Calculated properties

At the optB88-vdW level, germanium substituting for oxygen (Ge_O) (site 1 of 3) in γ-Ti3O5 (substituted fraction x = 1/20) (remark: doubtful: the average over energy may be far from the value at the Fermi level itself, and can even change the other way) shows a mean density of states in a window of roughly ±0.4 eV centred on E_F of 0.650 states/eV per atom.

According to r2SCAN+SOC, oxygen substituting for carbon (O_C) (site 3 of 7) in V2Ta3Nb2C7 (#160) (4.76% O-doped) has a mean density of states in a window of roughly ±0.4 eV centred on E_F of 0.370 states/eV per atom.

According to HSE06, vanadium substituting for niobium in HfNb2C2 (#12) (substituted fraction x = 1/14) has a mean density of states in a window of roughly ±0.4 eV centred on E_F of 0.249 states/eV per atom.

At the r2SCAN level, a neutral In vacancy (site 6 of 6) in In3NPSb (Cm) (36-atom cell) shows a mean density of states in a window of roughly ±0.4 eV centred on E_F of 0.225 states/eV per atom.